Relaxed structures from a DFT study of these cases:
- an As vacancy with added 2 F near the interface of Al2O3 on As-terminated GaAs(001)
- an As vacancy near the interface of Al2O3 on As-terminated GaAs(001)

They can include metastable forms and reference structures, such as a clean host or a free molecule. Learned potentials proposed many of the starting structures, and made any amorphous part.

A periodic cell (Al56As55F2Ga48H4O78, net moment 1 μB), relaxed in r2SCAN:
243
Lattice="11.3358 0 0 0 11.3358 0 -0.0883 -0.3394 31.3893" pbc="T T T"
As 9.631 3.477 0.05
As 3.641 3.533 0.271
As 1.124 6.536 0.272
As 7.55 7.321 0.312
As 0.881 0.415 0.382
H 0.058 5.482 0.52
As 10.335 10.034 0.56
As 4.864 10.164 0.74
As 6.574 0.599 0.922
Ga 8.586 5.293 1.397
Ga 11.171 2.53 1.623
Ga 2.712 5.281 1.692
Ga 5.388 2.688 1.754
Ga 0.046 8.081 1.811
Ga 5.906 8.191 1.877
Ga 2.765 11.031 1.885
Ga 8.585 10.951 2.082
As 7.081 3.985 2.999
As 4.244 6.752 3.043
As 9.85 6.691 3.118
As 1.323 3.862 3.152
As 1.451 9.496 3.247
As 4.133 1.177 3.282
As 9.945 1.175 3.294
As 7.152 9.55 3.451
Ga 5.657 5.34 4.489
Ga 8.418 2.587 4.572
Ga 11.279 5.308 4.556
Ga 2.878 8.083 4.612
Ga 0.011 10.983 4.627
Ga 2.72 2.556 4.678
Ga 8.56 8.055 4.711
Ga 5.613 11.051 4.659
As 7.058 1.134 6.02
As 9.859 3.94 6.023
As 4.234 3.964 5.988
As 1.404 6.696 5.993
As 7.038 6.693 6.032
As 4.222 9.573 6.03
As 9.947 9.559 6.048
As 1.381 1.067 6.07
Ga 5.627 2.538 7.422
Ga 11.271 2.492 7.432
Ga 2.818 5.33 7.444
Ga 0.03 8.139 7.432
Ga 5.658 8.166 7.428
Ga 8.488 11.006 7.413
Ga 8.457 5.319 7.468
Ga 2.811 10.987 7.468
As 4.238 1.1 8.842
As 1.381 3.897 8.837
As 4.236 6.764 8.847
As 9.902 6.755 8.834
As 7.074 9.589 8.836
As 9.883 1.075 8.861
As 7.042 3.909 8.875
As 1.404 9.554 8.871
Ga 11.292 5.316 10.244
Ga 2.798 2.489 10.265
Ga 8.461 2.489 10.278
Ga 5.645 5.359 10.27
Ga 2.836 8.162 10.286
Ga 8.499 8.175 10.257
Ga 5.669 11.029 10.252
Ga 11.297 10.963 10.264
As 1.391 6.717 11.649
As 1.388 1.039 11.654
As 7.097 1.059 11.713
As 4.218 3.945 11.662
As 9.843 3.947 11.676
As 7.088 6.759 11.683
As 4.247 9.622 11.662
As 9.873 9.577 11.711
Ga 11.24 2.448 12.986
Ga 5.67 2.539 13.032
Ga 5.729 8.262 13.041
Ga 2.76 5.308 13.102
Ga 11.287 8.097 13.056
Ga 2.832 11.008 13.116
Ga 8.476 5.377 13.18
Ga 8.485 10.971 13.215
As 1.34 3.767 14.417
As 4.249 6.874 14.409
As 1.383 9.505 14.443
As 9.953 1.093 14.531
As 4.272 1.175 14.456
As 7.059 3.877 14.588
As 9.928 6.771 14.594
As 7.058 9.527 14.636
Ga 5.215 5.055 15.632
Ga 11.201 5.086 15.841
Ga 2.775 2.45 15.943
Ga 2.832 8.209 15.927
Ga 0.123 10.978 15.915
Ga 5.667 11.117 15.903
Ga 8.498 2.408 16.06
Ga 8.557 8.188 16.19
As 1.907 6.086 16.968
As 9.574 10.204 17.149
As 3.732 10.198 17.196
As 1.89 0.596 17.395
As 10.01 3.706 17.431
As 3.695 4.357 17.368
As 7.014 1.049 17.533
H 5.915 2.139 17.668
F 6.339 8.308 18.175
H 1.488 6.31 18.404
Al 8.658 5.194 18.725
F 7.117 6.028 18.657
Al 10.027 9.868 19.424
Al 6.407 7.45 19.629
Al 4.25 10.269 19.576
O 9.745 6.106 19.729
O 10.888 8.349 19.965
O 5.32 0.329 20.112
O 8.406 10.156 20.14
O 8.27 4.269 20.243
O 2.552 10.347 20.195
Al 7.255 0.127 20.335
O 2.728 2.002 20.286
O 2.229 7.51 20.258
O 5.032 8.829 20.267
Al 1.472 0.58 20.448
O 5.492 3.274 20.444
O 5.105 6.303 20.375
Al 1.179 9.088 20.415
O 0.048 10.67 20.443
O 8.252 1.593 20.608
Al 4.445 1.825 20.598
O 0.257 1.975 20.625
O 0.371 4.639 20.645
O 2.857 4.696 20.805
Al 1.56 5.924 20.813
Al 3.939 7.575 20.756
O 7.75 7.75 20.752
Al 7.244 3.054 20.868
Al 9.586 7.431 20.932
Al 1.545 3.277 20.965
Al 9.921 4.753 20.993
Al 4.615 4.753 21.129
Al 9.988 1.661 21.322
Al 7.85 9.222 21.847
O 9.737 3.259 22.142
O 7.191 10.911 22.148
O 9.749 6.069 22.205
O 9.588 8.902 22.164
O 1.053 9.057 22.193
O 1.769 0.637 22.311
O 4.404 1.701 22.369
Al 10.915 10.119 22.411
O 10.136 0.404 22.533
O 1.316 6.371 22.53
O 3.747 7.678 22.496
O 7.016 2.902 22.64
O 4.866 4.608 22.845
O 1.493 3.453 22.908
Al 3.398 0.392 23.043
O 4.112 10.231 23.006
Al 2.06 7.915 23.05
O 6.684 8.506 23.163
Al 4.941 8.797 23.253
Al 5.467 2.562 23.488
Al 8.584 3.059 23.465
Al 1.35 1.813 23.602
Al 1.314 5.065 23.725
Al 7.522 0.213 23.775
Al 9.542 5.942 23.927
O 11.202 10.329 24.215
O 8.633 1.543 24.276
O 6.015 0.929 24.391
O 8.499 4.517 24.396
O 2.751 1.143 24.521
O 8.755 7.397 24.48
Al 10.051 0.412 24.565
O -0.032 1.809 24.638
Al 4.613 5.081 24.578
O 2.761 5.614 24.605
O 8.66 10.413 24.59
O 11.106 5.374 24.674
O 2.057 8.489 24.705
Al 6.746 7.674 24.825
O 4.942 3.337 24.943
O 4.941 8.25 24.942
O 6.294 5.944 25.04
Al 9.123 8.889 25.363
Al 0.781 9.529 25.43
Al 3.506 8.998 25.81
Al 7.505 4.909 25.858
Al 5.615 0.359 26.028
O 4.249 10.596 25.992
Al 2.856 0.555 26.209
O 7.57 8.528 26.279
O 10.731 8.749 26.316
Al -0.015 1.993 26.421
Al 2.742 6.038 26.391
O 1.896 10.377 26.425
O 10.307 0.52 26.527
O 4.163 5.053 26.497
Al 10.83 5.132 26.505
O 9 5.637 26.627
Al 4.734 3.398 26.725
O 4.471 1.529 26.848
O 1.716 1.895 26.833
O 7 0.062 26.95
O 10.617 3.478 26.988
O 6.561 3.834 26.966
O 1.148 5.619 26.982
O 3.18 7.689 26.979
Al 7.707 8.409 28.003
Al 11.117 8.686 28.131
Al 10.335 0.319 28.297
O 3.759 3.163 28.431
Al 8.842 5.672 28.406
O 7.42 6.742 28.499
Al 1.743 2.378 28.578
O 9.403 8.604 28.638
Al 6.951 0.148 28.666
O 11.213 1.778 28.735
Al 6.821 3.581 28.741
O 10.559 5.528 28.681
O 1.051 7.63 28.699
O 0.195 10.343 28.686
Al 4.453 1.41 28.757
Al 2.971 7.718 28.771
O 8.488 4.036 28.888
Al 1.056 5.75 28.919
O 5.149 -0.226 29.005
O 6.245 1.941 29.004
O 8.807 0.016 29.136
O 2.671 0.898 29.072
Al 10.551 3.545 29.074
O 2.921 5.908 29.088
O 1.072 3.906 29.162
O 7.103 9.539 29.242
O 4.851 7.797 29.3
O 5.67 4.866 29.404
O 2.956 9.439 29.383
Al 3.913 4.499 29.639
Al 1.761 10.752 29.557
Al 6.11 6.575 29.749
Al 4.775 9.555 29.741
Al 8.796 9.726 29.978
H 6.863 0.427 30.855

A periodic cell (Al56As55F2Ga48H4O78, charge +1), relaxed in r2SCAN:
243
Lattice="11.3358 0 0 0 11.3358 0 -0.0883 -0.3394 31.3893" pbc="T T T"
As 9.618 3.466 0.063
As 3.628 3.51 0.29
As 1.122 6.524 0.281
As 7.545 7.323 0.308
As 0.874 0.419 0.386
H 0.059 5.474 0.552
As 10.338 10.036 0.566
As 4.864 10.168 0.739
As 6.579 0.6 0.905
Ga 8.592 5.303 1.401
Ga 11.174 2.545 1.633
Ga 2.721 5.285 1.696
Ga 5.399 2.688 1.751
Ga 0.055 8.086 1.813
Ga 5.911 8.202 1.879
Ga 2.77 11.043 1.885
Ga 8.59 10.966 2.078
As 7.087 3.998 2.995
As 4.254 6.763 3.041
As 9.855 6.705 3.119
As 1.332 3.876 3.157
As 1.459 9.508 3.245
As 4.143 1.188 3.281
As 9.953 1.186 3.293
As 7.16 9.566 3.447
Ga 5.671 5.358 4.484
Ga 8.433 2.61 4.564
Ga 11.292 5.329 4.552
Ga 2.894 8.103 4.605
Ga 0.027 11.002 4.622
Ga 2.736 2.574 4.674
Ga 8.572 8.079 4.708
Ga 5.627 11.07 4.653
As 7.073 1.159 6.008
As 4.249 3.987 5.984
As 9.876 3.963 6.017
As 1.419 6.721 5.985
As 7.05 6.718 6.029
As 4.237 9.597 6.023
As 9.961 9.585 6.043
As 1.396 1.09 6.066
Ga 11.295 2.524 7.425
Ga 5.651 2.568 7.409
Ga 2.836 5.362 7.433
Ga 0.052 8.171 7.417
Ga 5.672 8.196 7.42
Ga 8.508 11.043 7.399
Ga 8.482 5.351 7.453
Ga 2.836 11.018 7.456
As 4.265 1.132 8.832
As 1.405 3.934 8.832
As 4.244 6.802 8.843
As 9.932 6.786 8.822
As 7.096 9.624 8.818
As 9.902 1.114 8.853
As 7.065 3.947 8.859
As 1.426 9.588 8.857
Ga 2.838 2.535 10.248
Ga -0.01 5.361 10.237
Ga 5.668 5.399 10.243
Ga 8.53 8.216 10.223
Ga -0.006 11.008 10.239
Ga 5.697 11.061 10.232
Ga 8.493 2.546 10.26
Ga 2.845 8.204 10.281
As 1.419 1.087 11.625
As 4.257 3.997 11.649
As 4.272 9.661 11.649
As 7.117 1.117 11.683
As 9.872 4.007 11.672
As 1.415 6.757 11.671
As 7.117 6.809 11.65
As 9.907 9.611 11.684
Ga 11.295 2.512 12.954
Ga 5.715 2.605 13.021
Ga 5.734 8.269 13.008
Ga 2.832 5.367 13.11
Ga -0.024 8.153 13.061
Ga 2.858 11.059 13.081
Ga 8.547 11.065 13.13
Ga 8.466 5.424 13.153
As 4.272 1.251 14.409
As 1.381 3.842 14.387
As 1.431 9.544 14.429
As 10.002 1.155 14.482
As 4.343 6.891 14.46
As 7.037 9.66 14.543
As 7.115 3.929 14.572
As 9.946 6.78 14.629
Ga 5.357 5.106 15.763
Ga 8.804 8.595 15.828
Ga 0.206 11.082 15.847
Ga 5.706 -0.055 15.866
Ga 2.815 2.545 15.922
Ga 11.276 5.092 15.899
Ga 2.891 8.251 15.908
Ga 8.594 2.501 16.026
As 1.971 6.134 16.966
As 3.778 10.281 17.133
As 9.642 10.375 17.152
As 1.923 0.675 17.362
H 5.912 2.354 17.448
As 3.732 4.389 17.398
As 7.002 1.256 17.464
As 10.211 3.618 17.455
F 7.198 5.375 17.749
F 7.112 7.965 18.134
H 1.53 6.366 18.394
Al 8.616 5.049 18.588
Al 10.02 9.791 19.396
Al 4.234 10.304 19.51
O 9.51 6.13 19.669
Al 6.956 8.498 19.697
O 8.06 9.988 19.758
O 10.905 8.28 19.908
O 8.28 4.121 20.122
O 5.179 8.868 20.068
O 2.552 10.319 20.138
O 5.345 0.287 20.165
O 2.326 7.489 20.232
O 2.707 1.933 20.264
Al 1.456 0.551 20.404
O 5.472 3.196 20.44
O 5.065 6.15 20.45
Al 1.227 9.018 20.368
O 0.022 10.628 20.399
Al 7.203 -0.001 20.521
O 8.231 1.446 20.645
Al 4.419 1.783 20.607
O 0.235 1.946 20.583
O 0.342 4.661 20.566
Al 4.118 7.524 20.673
Al 7.226 2.963 20.808
O 2.817 4.577 20.797
Al 1.619 5.89 20.763
Al 1.504 3.253 20.916
Al 9.874 4.737 20.893
Al 9.603 7.409 20.939
Al 4.581 4.675 21.142
O 7.786 7.82 21.08
Al 9.981 1.649 21.31
O 9.701 3.244 22.099
O 9.785 6.028 22.147
O 1.115 9.044 22.14
O 9.716 8.969 22.094
O 7.315 10.711 22.228
O 1.727 0.562 22.288
O 4.357 1.672 22.371
O 3.796 7.723 22.43
Al 11.036 10.163 22.381
O 10.185 0.41 22.526
O 1.36 6.333 22.486
Al 7.989 9.001 22.474
O 7.003 2.84 22.6
O 1.445 3.403 22.864
O 4.816 4.44 22.881
Al 3.37 0.358 23.038
Al 2.094 7.88 22.997
O 4.18 10.247 22.977
Al 5.41 2.618 23.437
Al 8.56 3.027 23.434
Al 4.872 8.779 23.358
O 6.614 8.453 23.476
Al 1.306 1.771 23.57
Al 1.307 5.02 23.678
Al 7.5 0.19 23.827
Al 9.572 5.904 23.875
O 11.228 10.326 24.198
O 8.631 1.501 24.261
O 8.954 7.451 24.337
O 5.991 0.892 24.374
O 8.47 4.503 24.357
Al 10.065 0.382 24.537
O 2.695 1.093 24.506
O 8.643 10.304 24.529
O -0.053 1.791 24.635
Al 4.55 4.989 24.612
O 11.107 5.302 24.635
O 2.738 5.556 24.598
O 2.003 8.431 24.67
O 4.939 3.268 24.98
O 4.75 8.183 25.036
O 6.238 5.892 25.097
Al 6.464 7.64 25.077
Al 9.109 8.811 25.398
Al 0.735 9.463 25.412
Al 7.495 4.852 25.85
Al 3.348 9.007 25.888
Al 5.574 0.33 26.007
O 4.21 10.565 25.958
Al 2.828 0.516 26.196
O 7.562 8.398 26.312
O 10.704 8.726 26.342
Al -0.044 1.952 26.42
Al 2.699 5.999 26.394
O 1.895 10.277 26.406
O 10.286 0.463 26.502
O 4.112 4.997 26.505
Al 10.814 5.079 26.463
O 8.986 5.609 26.604
O 4.437 1.479 26.85
O 1.685 1.824 26.837
Al 4.714 3.349 26.753
O 6.966 -0.026 26.909
O 10.585 3.439 26.964
O 6.547 3.796 26.973
O 1.104 5.585 26.98
O 3.095 7.646 27.013
Al 7.706 8.338 28.058
Al 11.101 8.645 28.158
Al 10.312 0.268 28.28
O 3.749 3.111 28.44
Al 8.826 5.606 28.394
O 7.403 6.671 28.512
Al 6.925 0.084 28.633
Al 1.708 2.319 28.583
O 11.174 1.737 28.711
Al 6.806 3.523 28.745
O 10.529 5.473 28.707
O 1.016 7.578 28.731
O 9.389 8.562 28.662
O 0.187 10.308 28.683
Al 4.429 1.353 28.756
Al 2.933 7.661 28.806
O 8.479 3.965 28.867
Al 1.022 5.696 28.928
O 5.124 -0.287 28.978
O 6.229 1.878 28.976
O 8.78 -0.033 29.109
O 2.648 0.85 29.079
Al 10.518 3.504 29.084
O 2.892 5.85 29.095
O 1.045 3.852 29.156
O 7.083 9.495 29.246
O 4.828 7.743 29.309
O 5.655 4.809 29.416
O 2.93 9.389 29.401
Al 3.892 4.448 29.65
Al 1.741 10.709 29.586
Al 4.752 9.507 29.747
Al 6.089 6.519 29.772
Al 8.775 9.699 30.001
H 6.855 0.429 30.835

A periodic cell (Al56As55F2Ga48H4O78, charge +1), relaxed in r2SCAN:
243
Lattice="11.3358 0 0 0 11.3358 0 -0.0883 -0.3394 31.3893" pbc="T T T"
As 9.629 3.472 0.033
As 3.64 3.532 0.256
As 1.129 6.543 0.26
As 7.548 7.32 0.304
As 0.887 0.423 0.363
H 0.062 5.489 0.503
As 10.343 10.04 0.56
As 4.859 10.169 0.734
As 6.571 0.602 0.911
Ga 8.587 5.296 1.377
Ga 11.173 2.535 1.603
Ga 5.387 2.693 1.736
Ga 2.713 5.287 1.673
Ga 0.048 8.09 1.798
Ga 5.905 8.198 1.865
Ga 2.761 11.043 1.872
Ga 8.585 10.961 2.068
As 7.075 3.998 2.981
As 4.238 6.764 3.027
As 1.319 3.875 3.135
As 9.845 6.703 3.101
As 1.446 9.51 3.236
As 4.127 1.191 3.268
As 9.94 1.19 3.278
As 7.147 9.564 3.437
Ga 8.411 2.604 4.548
Ga 11.273 5.324 4.532
Ga 5.649 5.355 4.466
Ga 2.872 8.099 4.592
Ga 0.004 11 4.606
Ga 5.606 11.066 4.638
Ga 2.712 2.572 4.657
Ga 8.554 8.071 4.691
As 7.046 1.156 5.998
As 4.22 3.987 5.97
As 9.847 3.962 6.002
As 1.391 6.719 5.973
As 7.021 6.717 6.013
As 4.21 9.596 6.012
As 9.934 9.584 6.03
As 1.367 1.09 6.053
Ga 11.258 2.519 7.407
Ga 5.614 2.561 7.392
Ga 8.442 5.345 7.436
Ga 2.801 5.355 7.419
Ga 0.017 8.166 7.403
Ga 5.64 8.19 7.405
Ga 2.799 11.013 7.441
Ga 8.474 11.035 7.386
As 4.22 1.131 8.82
As 9.863 1.11 8.842
As 1.36 3.93 8.819
As 7.021 3.942 8.847
As 4.204 6.798 8.831
As 9.885 6.785 8.806
As 1.384 9.587 8.847
As 7.055 9.62 8.81
Ga 2.78 2.524 10.235
Ga 8.445 2.537 10.243
Ga 5.615 5.385 10.232
Ga 11.267 5.352 10.215
Ga 8.483 8.209 10.214
Ga 11.285 11.003 10.23
Ga 5.648 11.056 10.217
Ga 2.801 8.199 10.265
As 1.367 1.081 11.63
As 4.187 3.989 11.641
As 1.347 6.757 11.643
As 7.066 6.793 11.639
As 4.218 9.662 11.637
As 7.064 1.114 11.672
As 9.818 3.994 11.66
As 9.851 9.615 11.677
Ga 11.226 2.499 12.955
Ga 5.638 2.583 13.002
Ga 11.26 8.158 13.043
Ga 5.683 8.264 12.979
Ga 2.731 5.353 13.082
Ga 8.411 5.404 13.141
Ga 2.805 11.051 13.086
Ga 8.482 11.059 13.128
As 4.232 1.228 14.424
As 1.301 3.826 14.402
As 4.226 6.914 14.397
As 1.36 9.55 14.432
As 9.931 1.15 14.495
As 6.974 9.643 14.532
As 7.023 3.919 14.567
As 9.888 6.775 14.599
Ga 5.175 5.084 15.615
Ga 8.752 8.589 15.8
Ga 5.628 -0.121 15.896
Ga 2.744 2.505 15.916
Ga 11.195 5.109 15.896
Ga 2.817 8.257 15.912
Ga 0.125 11.067 15.874
Ga 8.463 2.452 16.021
As 1.897 6.136 16.964
As 3.713 10.254 17.176
As 9.569 10.322 17.173
As 1.874 0.653 17.381
As 9.998 3.681 17.428
As 3.671 4.394 17.358
As 6.989 1.122 17.51
H 5.892 2.215 17.628
F 6.489 8.303 18.092
H 1.487 6.371 18.396
F 7.175 6.021 18.588
Al 8.663 5.131 18.771
Al 10.025 9.856 19.446
Al 6.431 7.462 19.561
Al 4.258 10.304 19.557
O 9.767 6.067 19.728
O 10.888 8.337 19.931
O 5.341 0.348 20.126
O 8.399 10.168 20.125
O 2.228 7.504 20.23
O 5.056 8.839 20.165
O 2.563 10.351 20.187
O 2.741 1.986 20.313
O 8.259 4.265 20.297
O 5.107 6.326 20.265
Al 7.251 0.125 20.396
Al 1.185 9.079 20.402
O 0.058 10.661 20.415
Al 1.475 0.575 20.471
O 5.491 3.294 20.493
O 8.238 1.594 20.634
Al 4.456 1.841 20.644
O 0.263 1.97 20.639
O 0.386 4.631 20.671
Al 3.953 7.597 20.692
O 7.771 7.74 20.703
O 2.872 4.687 20.786
Al 1.584 5.917 20.827
Al 7.232 3.054 20.932
Al 9.602 7.404 20.917
Al 1.563 3.273 20.985
Al 9.939 4.733 21.024
Al 4.632 4.817 21.127
Al 9.994 1.648 21.338
Al 7.866 9.189 21.829
O 9.604 8.886 22.133
O 9.736 3.237 22.163
O 9.763 6.061 22.208
O 1.06 9.048 22.178
O 7.213 10.878 22.171
O 1.766 0.617 22.325
O 4.424 1.664 22.409
O 3.756 7.728 22.429
Al 10.924 10.1 22.431
O 10.137 0.376 22.529
O 1.346 6.375 22.538
O 7.002 2.858 22.702
O 4.875 4.928 22.811
O 1.52 3.443 22.921
Al 3.388 0.346 23.046
Al 2.089 7.926 23.045
O 4.188 10.232 23.005
O 6.723 8.469 23.131
Al 4.983 8.771 23.219
Al 8.597 3.02 23.499
Al 1.372 1.806 23.628
Al 5.544 2.32 23.592
Al 1.345 5.065 23.737
Al 7.578 0.13 23.811
Al 9.566 5.914 23.932
O 11.233 10.315 24.216
O 8.644 1.496 24.296
O 6.052 0.795 24.447
O 8.532 4.488 24.409
O 2.772 1.106 24.528
Al 4.656 5.099 24.546
O 8.782 7.376 24.469
Al 10.084 0.387 24.605
O 2.77 5.627 24.623
O 8.713 10.361 24.61
O -0.018 1.794 24.654
O 11.128 5.36 24.673
O 2.116 8.544 24.696
Al 6.808 7.631 24.8
O 4.965 3.324 24.864
O 4.996 8.202 24.901
O 6.343 5.924 25.067
Al 9.161 8.841 25.39
Al 0.814 9.543 25.451
Al 3.591 8.896 25.779
Al 7.538 4.883 25.871
O 4.21 10.523 26.033
Al 5.608 0.244 26.085
Al 2.839 0.542 26.23
O 7.594 8.493 26.273
O 10.767 8.717 26.315
Al 0 1.981 26.45
Al 2.766 5.979 26.412
O 10.307 0.506 26.532
O 4.198 5.007 26.469
Al 10.846 5.117 26.505
O 1.794 10.468 26.49
O 9.024 5.635 26.629
Al 4.764 3.355 26.673
O 4.494 1.488 26.823
O 1.745 1.94 26.815
O 6.582 3.779 26.939
O 7.015 -0.03 26.972
O 10.612 3.468 26.991
O 1.162 5.585 26.989
O 3.206 7.644 26.966
Al 7.713 8.396 28.002
Al 11.131 8.664 28.133
Al 10.343 0.297 28.302
O 3.78 3.135 28.41
Al 8.857 5.666 28.41
O 7.429 6.728 28.495
Al 1.777 2.38 28.567
O 9.414 8.581 28.63
Al 6.968 0.116 28.687
Al 4.47 1.391 28.747
O 11.235 1.761 28.701
Al 6.832 3.557 28.723
O 10.572 5.514 28.692
O 1.071 7.61 28.687
O 0.182 10.316 28.713
Al 2.982 7.699 28.761
O 8.494 4.026 28.873
Al 1.068 5.731 28.921
O 5.157 -0.247 28.998
O 2.684 0.881 29.044
O 6.262 1.915 28.99
O 8.819 -0.002 29.146
Al 10.564 3.532 29.061
O 2.938 5.883 29.06
O 1.084 3.89 29.167
O 4.856 7.782 29.293
O 7.118 9.518 29.254
O 5.686 4.846 29.384
O 2.96 9.422 29.37
Al 1.767 10.739 29.531
Al 3.932 4.477 29.614
Al 6.117 6.557 29.739
Al 4.772 9.539 29.739
Al 8.815 9.701 29.978
H 6.857 0.436 30.844

A periodic cell (Al56As55F2Ga48H4O78, charge +1), relaxed in r2SCAN:
243
Lattice="11.3358 0 0 0 11.3358 0 -0.0883 -0.3394 31.3893" pbc="T T T"
As 9.627 3.457 0.049
As 3.638 3.503 0.273
As 1.12 6.511 0.271
As 7.558 7.307 0.305
As 0.879 0.397 0.383
H 0.057 5.455 0.524
As 10.336 10.014 0.552
As 4.868 10.146 0.742
As 6.579 0.578 0.92
Ga 8.59 5.275 1.391
Ga 11.175 2.509 1.615
Ga 5.396 2.666 1.75
Ga 2.715 5.259 1.689
Ga 0.049 8.062 1.805
Ga 5.915 8.171 1.872
Ga 2.771 11.013 1.881
Ga 8.592 10.93 2.078
As 7.091 3.962 2.993
As 4.255 6.726 3.035
As 1.33 3.837 3.148
As 9.858 6.668 3.112
As 1.46 9.472 3.24
As 4.143 1.155 3.279
As 9.956 1.152 3.288
As 7.163 9.526 3.448
Ga 5.669 5.315 4.479
Ga 11.289 5.285 4.546
Ga 8.431 2.564 4.561
Ga 2.891 8.059 4.599
Ga 0.026 10.96 4.616
Ga 5.625 11.028 4.649
Ga 2.732 2.534 4.67
Ga 8.574 8.031 4.703
As 7.076 1.107 6.01
As 4.253 3.936 5.982
As 9.876 3.913 6.015
As 1.421 6.669 5.982
As 7.056 6.664 6.024
As 4.24 9.545 6.02
As 9.966 9.533 6.039
As 1.4 1.039 6.062
Ga 5.649 2.509 7.409
Ga 11.293 2.466 7.416
Ga 2.837 5.304 7.428
Ga 0.053 8.114 7.416
Ga 5.681 8.14 7.41
Ga 8.509 10.98 7.397
Ga 8.475 5.288 7.457
Ga 2.834 10.96 7.454
As 9.909 1.045 8.848
As 4.266 1.068 8.835
As 1.406 3.867 8.824
As 4.264 6.733 8.83
As 9.926 6.727 8.819
As 7.098 9.561 8.822
As 7.068 3.87 8.87
As 1.432 9.524 8.861
Ga 2.826 2.459 10.246
Ga -0.02 5.287 10.218
Ga 5.666 5.321 10.248
Ga 8.528 8.149 10.233
Ga -0.008 10.939 10.242
Ga 5.701 10.997 10.238
Ga 8.494 2.452 10.267
Ga 2.878 8.136 10.261
As 1.42 1.009 11.641
As 1.438 6.679 11.615
As 7.135 1.016 11.714
As 4.248 3.909 11.653
As 9.877 3.915 11.663
As 7.118 6.723 11.656
As 4.286 9.59 11.656
As 9.903 9.552 11.693
Ga 11.276 2.418 12.968
Ga 5.712 2.51 13.016
Ga 0.024 8.085 12.99
Ga 5.759 8.206 13.015
Ga 2.783 5.267 13.085
Ga 8.484 5.331 13.143
Ga 2.869 10.981 13.095
Ga 8.531 10.942 13.211
As 4.319 1.138 14.439
As 1.375 3.723 14.416
As 4.275 6.835 14.39
As 1.409 9.487 14.424
As 9.979 1.094 14.532
As 10.056 6.675 14.5
As 7.093 3.846 14.587
As 7.095 9.455 14.639
Ga 5.23 5.01 15.607
Ga 2.828 2.418 15.928
Ga 11.231 4.984 15.887
Ga 2.839 8.159 15.891
Ga 8.925 8.273 15.93
Ga 0.169 10.996 15.88
Ga 5.713 11.091 15.888
Ga 8.541 2.412 16.09
As 1.936 6.045 16.956
As 3.755 10.157 17.148
As 9.623 10.2 17.146
F 8.575 6.778 17.258
As 1.931 0.575 17.381
As 3.733 4.334 17.366
As 7.04 1.013 17.528
As 9.976 3.72 17.521
H 5.93 2.087 17.672
H 1.543 6.295 18.392
Al 8.616 5.497 18.536
F 6.866 6.282 18.753
Al 10.051 9.855 19.433
Al 4.264 10.229 19.517
O 9.677 6.202 19.728
Al 6.353 7.286 20.047
O 10.901 8.351 19.994
O 5.073 8.649 20.018
O 5.32 0.266 20.105
O 8.146 4.4 20.133
O 8.428 10.152 20.136
O 2.195 7.481 20.246
O 2.597 10.29 20.188
Al 7.277 0.134 20.328
O 2.715 1.983 20.274
Al 1.48 0.578 20.446
O 5.44 3.247 20.43
Al 1.189 9.086 20.422
O 0.085 10.667 20.413
O 8.232 1.631 20.555
Al 4.434 1.772 20.591
O 0.242 1.965 20.6
O 0.3 4.646 20.608
O 5.043 6.233 20.627
Al 7.229 3.113 20.806
O 2.787 4.671 20.8
Al 1.494 5.911 20.813
Al 3.872 7.557 20.767
Al 1.486 3.274 20.943
Al 9.82 4.793 20.898
O 7.754 7.782 20.898
Al 9.616 7.465 20.995
Al 4.517 4.641 21.197
Al 9.963 1.69 21.288
Al 7.886 9.273 21.954
O 9.657 3.296 22.056
O 7.216 10.946 22.146
O 9.735 6.07 22.198
O 9.624 8.939 22.2
O 1.061 9.07 22.197
O 1.756 0.621 22.304
O 4.383 1.706 22.36
Al 10.952 10.166 22.424
O 10.144 0.434 22.5
O 1.301 6.37 22.532
O 3.721 7.757 22.49
O 6.984 2.926 22.591
O 1.448 3.45 22.89
O 4.791 4.492 22.899
O 4.168 10.277 22.921
Al 3.393 0.402 23.047
Al 2.032 7.915 23.073
O 6.655 8.55 23.207
Al 4.911 8.836 23.318
Al 8.544 3.082 23.419
Al 5.429 2.617 23.468
Al 1.323 1.808 23.594
Al 1.282 5.058 23.731
Al 7.502 0.25 23.786
Al 9.518 5.943 23.925
O 8.626 1.571 24.243
O 11.219 10.383 24.218
O 5.996 0.952 24.383
O 8.466 4.523 24.379
O 2.723 1.141 24.517
O 8.729 7.406 24.471
Al 10.037 0.438 24.569
O -0.052 1.832 24.638
Al 4.575 5.051 24.63
O 2.735 5.613 24.61
O 8.651 10.426 24.57
O 11.079 5.376 24.675
O 2.031 8.502 24.716
Al 6.71 7.671 24.855
O 4.949 3.317 24.986
O 6.26 5.937 25.038
O 4.898 8.248 24.975
Al 9.093 8.897 25.366
Al 0.759 9.552 25.443
Al 7.48 4.896 25.858
Al 3.459 9.016 25.854
O 4.235 10.607 25.945
Al 5.598 0.376 26.019
Al 2.846 0.565 26.212
O 7.546 8.532 26.283
O 10.706 8.766 26.309
Al -0.032 2.001 26.426
Al 2.714 6.037 26.407
O 1.907 10.362 26.44
O 10.29 0.522 26.517
O 4.13 5.04 26.507
Al 10.803 5.134 26.515
O 8.97 5.633 26.621
O 1.699 1.894 26.832
Al 4.719 3.388 26.758
O 6.982 0.064 26.94
O 4.446 1.518 26.862
O 10.589 3.478 26.99
O 6.543 3.84 26.987
O 1.121 5.617 26.984
O 3.152 7.684 26.996
Al 7.686 8.401 28.01
Al 11.096 8.678 28.135
Al 10.316 0.311 28.29
O 3.744 3.156 28.441
Al 8.816 5.666 28.404
O 7.394 6.734 28.493
Al 1.72 2.369 28.583
O 9.383 8.595 28.635
Al 6.932 0.141 28.66
O 11.194 1.771 28.724
O 10.536 5.528 28.67
O 1.029 7.624 28.707
O 0.179 10.337 28.676
Al 4.433 1.4 28.773
Al 6.807 3.573 28.759
Al 2.952 7.707 28.79
O 8.476 4.029 28.896
Al 1.033 5.742 28.928
O 5.13 -0.238 29.001
O 6.228 1.932 29.007
O 8.79 0.005 29.127
O 2.649 0.89 29.072
Al 10.525 3.538 29.073
O 2.901 5.896 29.091
O 1.047 3.899 29.16
O 7.084 9.533 29.243
O 4.832 7.784 29.31
O 5.652 4.856 29.419
O 2.942 9.431 29.389
Al 1.744 10.742 29.558
Al 3.895 4.49 29.653
Al 4.763 9.545 29.745
Al 6.095 6.566 29.757
Al 8.78 9.72 29.979
H 6.865 0.408 30.852
